[detailed balance with unit sticking on optB88-vdW//rev-vdW-DF2] adsorbed acetylacetonato complex Ir(C2H4)2(acac) on Ir(100), acac: acetylacetonate (remark: the same calculation in rev-vdW-DF2 missed its lab check on binding energies): log10 of the desorption rate constant in s⁻¹ at 200 °C = -17.1, log10 of the desorption rate constant in s⁻¹ at 300 °C = -10.6, log10 of the desorption rate constant in s⁻¹ at 400 °C = -6.1
[r2SCAN] V_N near the SiO2/GaN(1-100) interface, 6.2 Å into the GaN from interface 1, total charge +2, reaction: H in the N vacancy → the vacancy + H on a nearby anion (remark: one path at one site in one model; a higher saddle may be missing; only H's modes are counted; not checked against measurements): ZPE correction to the forward barrier (H) = 0.006 eV, ΔZPE of the forward barrier for D = 0.004 eV, zero-point energy correction to the reverse barrier for hydrogen = -0.146 eV, ZPE correction to the reverse activation energy (D) = -0.104 eV, ΔE_ZPE (reaction, H) = 0.152 eV, ZPE correction to ΔE_rxn with D in place of H = 0.108 eV
[r2SCAN] amorphous In-Ga oxide (In:Ga = 1:2), O atom (bonded to 1 In and 2 Ga; 3.85 Å from the defect) at an O vacancy (charge +2; the missing O was bonded to 1 In and 2 Ga; nearest metals Ga at 2.1 Å, Ga at 2.2 Å, In at 2.9 Å, In at 3.3 Å and Ga at 3.4 Å) (remark: not checked against measurements; a learned potential made the glass; without the cell's charged background, about 0.2 eV higher per unit of positive charge; with the core hole its sign may differ): O 1s binding energy shift without final-state effects, relative to the O average in the defect-free film = 0.56 eV, initial-state ΔBE(O 1s) vs. the same atom without the defect = 0.14 eV
[LAK on r²SCAN geometries] amorphous gallium zinc oxide with an atomic Ga:Zn ratio of 1:1, Zn atom (bonded to 4 O; 3.94 Å from the defect) at an O vacancy (charge +2; the missing O was bonded to 1 Ga and 2 Zn; nearest metals Zn at 2.5 Å, Zn at 2.5 Å, Ga at 2.8 Å, Ga at 3.1 Å and Ga at 3.4 Å) (remark: such values missed their lab check; a learned potential made the glass; includes a lasting rearrangement of the glass): QCC C_Q for Zn-67 = 16.7 MHz
[binary-encounter-Bethe (BEB) theory on Hartree-Fock orbitals with an ωB97M-V threshold] gaseous Cr(C6H6), name: (benzene)chromium (remark: not checked against measurements): total electron-impact ionization cross section at 50 eV = 16.1 Å², total electron-impact ionization cross section at 70 eV = 16.8 Å², total electron-impact ionization cross section at 100 eV = 16.3 Å², total electron-impact ionization cross section at 200 eV = 13.1 Å², total electron-impact ionization cross section at 500 eV = 7.88 Å², total electron-impact ionization cross section at 1000 eV = 4.84 Å²
[optB86b-vdW on r²SCAN geometries] zirconium disilicide (#63), rhenium-on-silicon substitution (Re_{Si}), the lowest of the inequivalent sites, rich limits set by the pure elements or spontaneous vacancies, ignoring other compounds (remark: not checked against measurements): Re impurity formation energy in the Zr-rich limit, referenced to bulk Re = 1.28 eV, Re impurity formation energy in the Si-rich limit, referenced to bulk Re = 2.29 eV
[ωB97M-V//r²SCAN+rVV10] Cl2 on aminated monoclinic HfO2(001) bearing 3.8 nm⁻² bridging NH2 and 3.8 nm⁻² bridging OH, coverage 0.95 per nm², intact (remark: not checked against measurements; the surface is metastable, as it has a lower form; at best metastable, as a reacted form is lower in r2SCAN+rVV10; a bond of the surface opens): adsorption energy, negative when adsorption is favourable = -0.09 eV
[r²SCAN+rVV10] TMGa/Nb(110) (clean surface), coverage 0.81 per nm², intact (remark: at best metastable, as a reacted form is lower in r2SCAN+rVV10): surface deformation energy = 0.41 eV, energy cost of distorting the adsorbate from its free geometry to its adsorbed geometry = 1.68 eV, interaction energy between the distorted adsorbate and distorted surface = -4.06 eV, E_ads,nl (nonlocal dispersion part of the adsorption energy) = -0.48 eV